First-principles data

compound, symmetry, method, calculated G₀W₀ quasiparticle gap (excitonic effects neglected) [eV]
monoclinic Ta2SnO6, "C2/c, #15", "G0W0 from r²SCAN, before the exciton", 3.76
monoclinic PdBaP2O7, "C2/m, #12", "G0W0 from r²SCAN, before the exciton", 4.51
monoclinic Si3O6At, "C2/m, #12", "G0W0 from r²SCAN, before the exciton", 4.15
triclinic SbAs9Cl26, "P1, #1", "G0W0 from r²SCAN, before the exciton", 3.13
hexagonal YHSe, "P-6m2, #187", "G0W0 from r²SCAN, before the exciton", 2.75
tetragonal Re2PdO8, "P-4, #81", "G0W0 from r²SCAN, before the exciton", 3.58
rhombohedral IrSc3O6, "R-3, #148", "G0W0 from r²SCAN, before the exciton", 4.11
triclinic C16H20B2N2, "P-1, #2", "G0W0 from r²SCAN, before the exciton", 3.63
tetragonal SnGa2ZnN4, "I-42m, #121", "G0W0 from r²SCAN, before the exciton", 2.02
tetragonal Al2GeTe, "I-42d, #122", "G0W0 from r²SCAN, before the exciton", 1.84
trigonal MoB2S4, "P3m1, #156", "G0W0 from r²SCAN, before the exciton", 2.08
Na4Zn3V3O12Cl, P-43n, "G0W0 from r²SCAN, before the exciton", 6.19